Computed values

the aqueous cleavage of the Si-C bond of Si(OH)3-C2H5 (a cluster model of a low-k film, as made or after a plasma) by HF2⁻, 3 further explicit waters, etchant at 1 mol/L, associative path by DLPNO-CCSD(T)/CBS//B3LYP-D4 plus ωB97M-V/SMD solvation (remark: this method missed its lab check) -> free energy of activation ΔG_act (25 °C, max. rise from reactants or any prior minimum) 162.5 kJ mol⁻¹, log10 of the Eyring rate constant per bond (s⁻¹) at 25 °C and 1 M etchant -15.7